HSE06, on the structure from r²SCAN predicts that RbC₂O₂ in C2/m, no. 12 has an ion-clamped dielectric constant from the HSE06 hybrid functional of 2.57. HSE06, on the structure from r²SCAN predicts that NaSbBr₂F₂ in C2/c, no. 15 has an ion-clamped dielectric constant from the HSE06 hybrid functional of 3.48. HSE06, on the structure from r²SCAN+rVV10 predicts that WS2 in P31m has an ion-clamped dielectric constant from the HSE06 hybrid functional of 15.92. When WS2 (3R, R3m) is measured, the electronic permittivity is 6.8 (along c, 77 K, derived from reflectance at 0.83 um, liquid-nitrogen temperature). HSE06, on the structure from r²SCAN+rVV10 gives Ba₂PtTe in Fm3̄m, no. 225 an ion-clamped dielectric constant from the HSE06 hybrid functional of 10.96.